First-principles data

Task: estimate the harmonic transition-state theory on r2SCAN+rVV10//rev-vdW-DF2 result for the reaction Hf(CH3O)(MeCp)2(NH3)* → Hf(CH3O)(MeCp)2(NH2)* + H* on Hf/N-terminated HfN(100) (remark: the same calculation in rev-vdW-DF2 missed its lab check on barriers).
Answer: log10(k1/s⁻¹), forward step, T = 200 °C 8.6, log10(k1/s⁻¹), forward step, T = 300 °C 9.3, log10(k1/s⁻¹), forward step, T = 400 °C 9.8 and log10(k_rev/s⁻¹) at 300 °C, per site at unit coverages -8.5

Q: What does harmonic transition-state theory on r2SCAN+rVV10//rev-vdW-DF2 give for the dissociation of adsorbed SiH2I2 into adsorbed SiHI2 and H on Ni/Si-terminated NiSi(111) with 7.8 preadsorbed Ni atoms per nm² (A = 1.16 nm²) (remark: the same calculation in rev-vdW-DF2 missed its lab check on clean surfaces' barriers; the surface itself rearranges; an adsorbate has partly split; an adsorbed state may be short-lived; it may split as it lands; the path may rise further; only an estimate, as no saddle converged; further bonds break past the saddle)?
A: The log10(k1/s⁻¹), forward step, T = 200 °C is 10.8, the log10(k1/s⁻¹), forward step, T = 300 °C is 11.2 and the log10(k1/s⁻¹), forward step, T = 400 °C is 11.5.

Task: estimate the harmonic transition-state theory on optB88-vdW//rev-vdW-DF2 result for the reaction NiCp(NO)* → Ni(Cp)* + NO* on Al/Ni-terminated NiAl(110) precovered with 10.7 H per nm² (0.94 nm² cell) (remark: the same calculation in rev-vdW-DF2 missed its lab check on clean surfaces' barriers; the layer rearranges into a higher form than its reference, and a lower one may exist; the barrier may be too high, as the path starts above the reactants' lowest state; may be too fast, as any rise to the separated fragments isn't counted).
Answer: log10(k1/s⁻¹), forward step, T = 200 °C 3.2, log10(k1/s⁻¹), forward step, T = 300 °C 4.9 and log10(k1/s⁻¹), forward step, T = 400 °C 6.1

Q: What does harmonic transition-state theory on rev-vdW-DF2 give for the reaction MoCp2* → Mo(cyclo[CCHCHCHCH])(Cp)* + H* on Mo/Si-terminated tetragonal MoSi2(110) (remark: this method missed its lab check on barriers)?
A: The log10(k1/s⁻¹), forward step, T = 200 °C is 9.9, the log10(k1/s⁻¹), forward step, T = 300 °C is 10.5 and the log10(k1/s⁻¹), forward step, T = 400 °C is 10.9.

Task: estimate the harmonic transition-state theory on optB88-vdW//rev-vdW-DF2 result for Ru(CH3)(CO)2* dissociation into Ru(CH3)(CO)* and CO* on Ru(0001) (remark: the same calculation in rev-vdW-DF2 missed its lab check on barriers; a ligand is bound by another atom than usual).
Answer: log10(k1/s⁻¹), forward step, T = 200 °C 10.6, log10(k1/s⁻¹), forward step, T = 300 °C 11.0 and log10(k1/s⁻¹), forward step, T = 400 °C 11.4

Q: What does harmonic transition-state theory on RPBE//rev-vdW-DF2 give for the reaction AlH3I* → AlH2I* + H* on Al/Cu-terminated θ-CuAl2(101) (remark: no saddle was found on the path)?
A: The log10(k1/s⁻¹), forward step, T = 200 °C is 11.7, the log10(k1/s⁻¹), forward step, T = 300 °C is 12.0, the log10(k1/s⁻¹), forward step, T = 400 °C is 12.3 and the log10(k_rev/s⁻¹) at 300 °C, per site at unit coverages is 8.7.

Q: What does harmonic transition-state theory on RPBE//rev-vdW-DF2 give for the step MoF6* + Al* → MoF5* + AlF* on Mo(321) with a preadsorbed Al coverage of 5.4 nm⁻² (A = 1.11 nm²) (remark: a lower minimum lies just before the saddle; may be too fast, as any rise to the separated fragments isn't counted; further bonds break past the saddle)?
A: The base-10 logarithm of the per-site forward rate constant in s⁻¹ at 200 °C and unit coverages is 10.9, the base-10 logarithm of the per-site forward rate constant in s⁻¹ at 300 °C and unit coverages is 11.3 and the base-10 logarithm of the per-site forward rate constant in s⁻¹ at 400 °C and unit coverages is 11.6.

Q: What does harmonic transition-state theory on RPBE//rev-vdW-DF2 give for the reaction CH2* → CH* + H* on Ir(100)?
A: The log10(k1/s⁻¹), forward step, T = 200 °C is 10.9, the log10(k1/s⁻¹), forward step, T = 300 °C is 11.3, the log10(k1/s⁻¹), forward step, T = 400 °C is 11.6 and the log10(k_rev/s⁻¹) at 300 °C, per site at unit coverages is 4.0.

Q: What does harmonic transition-state theory on optB88-vdW//rev-vdW-DF2 give for N2(a) → 2 N(a), RuAl(110), Al/Ru termination (remark: the same calculation in rev-vdW-DF2 missed its lab check on barriers)?
A: The log10(k1/s⁻¹), forward step, T = 200 °C is -7.7, the log10(k1/s⁻¹), forward step, T = 300 °C is -4.3, the log10(k1/s⁻¹), forward step, T = 400 °C is -1.9, the log10(k_rev/s⁻¹) at 300 °C, per site at unit coverages is -10.3 and the log10 of the reactive sticking probability at 300 °C is -12.0.

Task: estimate the harmonic transition-state theory on r2SCAN+rVV10//rev-vdW-DF2 result for the reaction SiH3SiHSiH2* → SiH3SiH* + SiH2* on Co/Si-terminated CoSi2(110) (remark: the same calculation in rev-vdW-DF2 missed its lab check on barriers; the saddle has no imaginary mode on a rigid slab; the barrier may be too low, as DFT didn't follow the whole path).
Answer: log10(k1/s⁻¹), forward step, T = 200 °C 10.3, log10(k1/s⁻¹), forward step, T = 300 °C 10.8, log10(k1/s⁻¹), forward step, T = 400 °C 11.2 and log10(k_rev/s⁻¹) at 300 °C, per site at unit coverages 3.4

Q: What does harmonic transition-state theory on optB88-vdW//rev-vdW-DF2 give for the reaction Si2H6* → 2 SiH3* on Ni-terminated δ-Ni2Si(100) (axes b < a < c) precovered with 2.9 CH2CHCH2 per nm² (A = 1.05 nm²) (remark: the same calculation in rev-vdW-DF2 missed its lab check on clean surfaces' barriers; the layer rearranges into a higher form than its reference, and a lower one may exist; it may split as it lands; only an estimate, as no saddle converged)?
A: The log10(k1/s⁻¹), forward step, T = 200 °C is 5.6, the log10(k1/s⁻¹), forward step, T = 300 °C is 7.0 and the log10(k1/s⁻¹), forward step, T = 400 °C is 7.9.

Q: What does harmonic transition-state theory on optB88-vdW//rev-vdW-DF2 give for surface CoH(PF3)4 splitting into CoH(PF3)3 and PF3, all adsorbed, on Co/Si-terminated CoSi(100) precovered with 3.8 I per nm² (A = 1.56 nm²) (remark: the same calculation in rev-vdW-DF2 missed its lab check on clean surfaces' barriers; the search may have missed a lower arrangement of the layer; may be too fast, as any rise to the separated fragments isn't counted)?
A: The log10(k1/s⁻¹), forward step, T = 200 °C is -0.8, the log10(k1/s⁻¹), forward step, T = 300 °C is 1.5, the log10(k1/s⁻¹), forward step, T = 400 °C is 3.1 and the log10 of the reactive uptake coefficient at 300 °C, excluding site blocking by the layer is -8.1.

Q: What does harmonic transition-state theory on rev-vdW-DF2 give for the reaction cyclo[C(CH3)CH2CH2CHCH]* → MeCpH* + H* on Rh(100) (MeCpH: 1-methylcyclopentadiene) (remark: this method missed its lab check on barriers)?
A: The log10(k1/s⁻¹), forward step, T = 200 °C is 11.6, the log10(k1/s⁻¹), forward step, T = 300 °C is 11.8, the log10(k1/s⁻¹), forward step, T = 400 °C is 11.9 and the log10(k_rev/s⁻¹) at 300 °C, per site at unit coverages is 6.6.

Task: estimate the harmonic transition-state theory on r2SCAN+rVV10//rev-vdW-DF2 result for the elementary step SiI* → I* + Si* on the Si-terminated Mo5Si3(110) slab (remark: the same calculation in rev-vdW-DF2 missed its lab check on barriers; an earlier saddle may be higher).
Answer: log10(k1/s⁻¹), forward step, T = 200 °C 10.9, log10(k1/s⁻¹), forward step, T = 300 °C 11.2, log10(k1/s⁻¹), forward step, T = 400 °C 11.4 and log10(k_rev/s⁻¹) at 300 °C, per site at unit coverages 7.7

Q: What does harmonic transition-state theory on r2SCAN+rVV10//rev-vdW-DF2 give for the reaction Ni(Me-amd)2* → Ni(CH3NC(CH3)NCH2)(Me-amd)* + H* on Ni(111) (Me-amd: N,N'-dimethylacetamidinate) (remark: the same calculation in rev-vdW-DF2 missed its lab check on barriers)?
A: The log10(k1/s⁻¹), forward step, T = 200 °C is 7.5, the log10(k1/s⁻¹), forward step, T = 300 °C is 8.5, the log10(k1/s⁻¹), forward step, T = 400 °C is 9.2, the log10(k_rev/s⁻¹) at 300 °C, per site at unit coverages is 6.3 and the log10 of the reactive sticking probability at 300 °C is 0.0.

Q: What does harmonic transition-state theory on r2SCAN+rVV10//rev-vdW-DF2 give for Al(C2H5)2I* → Al(C2H5)2* + I* on Al/Cu-terminated η2-CuAl(001) (axes b < c < a) (remark: the same calculation in rev-vdW-DF2 missed its lab check on barriers; the saddle has no imaginary mode on a rigid slab)?
A: The log10(k1/s⁻¹), forward step, T = 200 °C is 8.4, the log10(k1/s⁻¹), forward step, T = 300 °C is 9.2, the log10(k1/s⁻¹), forward step, T = 400 °C is 9.7, the log10(k_rev/s⁻¹) at 300 °C, per site at unit coverages is 10.0 and the log10 of the reactive sticking probability at 300 °C is 0.0.

Task: estimate the harmonic transition-state theory on r2SCAN+rVV10//rev-vdW-DF2 result for the reaction AlH2(CH3)* → AlH2* + CH3* on Al-terminated Ni2Al3(10-11) (remark: the same calculation in rev-vdW-DF2 missed its lab check on barriers).
Answer: log10(k1/s⁻¹), forward step, T = 200 °C 4.1, log10(k1/s⁻¹), forward step, T = 300 °C 5.5, log10(k1/s⁻¹), forward step, T = 400 °C 6.5, log10(k_rev/s⁻¹) at 300 °C, per site at unit coverages 6.6 and log10 of the reactive sticking probability at 300 °C 0.0

Q: What does harmonic transition-state theory on rev-vdW-DF2 give for the reaction Co(iPr-amd)2* + O* → Co(CH3CH(CH2)NC(CH3)NCH(CH3)CH3)(iPr-amd)* + OH* on Co(0001) (iPr-amd: N,N'-diisopropylacetamidinate) (remark: this method missed its lab check on barriers)?
A: The base-10 logarithm of the per-site forward rate constant in s⁻¹ at 200 °C and unit coverages is 2.6, the base-10 logarithm of the per-site forward rate constant in s⁻¹ at 300 °C and unit coverages is 4.4, the base-10 logarithm of the per-site forward rate constant in s⁻¹ at 400 °C and unit coverages is 5.6 and the log10(k_rev/s⁻¹) at 300 °C, per site at unit coverages is 3.3.

Task: estimate the harmonic transition-state theory on RPBE//rev-vdW-DF2 result for the surface reaction SiH3N(CH3)2_ad → SiH2N(CH3)2_ad + H_ad on Si-terminated Mo3Si(110) in the presence of 5.9 coadsorbed I per nm² (A = 1.35 nm²) (remark: the layer rearranges into a higher form than its reference, and a lower one may exist; getting through the layer probably has a higher barrier; may be too fast, as any rise to the separated fragments isn't counted; the reactant is unbound in this method, so this means little).
Answer: log10(k1/s⁻¹), forward step, T = 200 °C -14.2, log10(k1/s⁻¹), forward step, T = 300 °C -10.2 and log10(k1/s⁻¹), forward step, T = 400 °C -7.4

Q: What does harmonic transition-state theory on optB88-vdW//rev-vdW-DF2 give for the reaction HCl* → Cl* + H* on Si-terminated IrSi(011) (axes b < a < c) precovered with 10.2 P per nm² (1.57 nm² cell) (remark: the same calculation in rev-vdW-DF2 missed its lab check on clean surfaces' barriers; the surface itself rearranges)?
A: The log10(k1/s⁻¹), forward step, T = 200 °C is 7.7, the log10(k1/s⁻¹), forward step, T = 300 °C is 8.5, the log10(k1/s⁻¹), forward step, T = 400 °C is 9.0 and the log10 of the reactive sticking probability at 300 °C is -3.5.

Task: estimate the harmonic transition-state theory on RPBE//rev-vdW-DF2 result for Ti(cyclo[CCHCHCHCHCH])(C6H6)* dissociation to Ti(C6H6)* + cyclo[CCHCHCHCHCH]* over the Si/Ti-terminated (0001) facet of Ti5Si3 (remark: the program warned about an electronic state; a much lower path may exist).
Answer: log10(k1/s⁻¹), forward step, T = 200 °C 1.3, log10(k1/s⁻¹), forward step, T = 300 °C 3.3, log10(k1/s⁻¹), forward step, T = 400 °C 4.8 and log10(k_rev/s⁻¹) at 300 °C, per site at unit coverages 4.1

Q: What does harmonic transition-state theory on rev-vdW-DF2 give for the reaction Ti(N(CH3)2)2Cl2* → Ti(N(CH3)2)2Cl* + Cl* on Al-terminated γ-TiAl(110) precovered with 7.3 CH3 per nm² (1.37 nm² cell) (remark: this method missed its lab check on clean surfaces' barriers; the surface itself rearranges; the layer rearranges into a lower form than its reference; an adsorbed state may be short-lived; the barrier may be far too high, as the path may not begin at the reactant's lowest pose; counts from the reactant's rearranged layer; may be too fast, as any rise to the separated fragments isn't counted)?
A: The log10(k1/s⁻¹), forward step, T = 200 °C is 4.3, the log10(k1/s⁻¹), forward step, T = 300 °C is 5.6 and the log10(k1/s⁻¹), forward step, T = 400 °C is 6.5.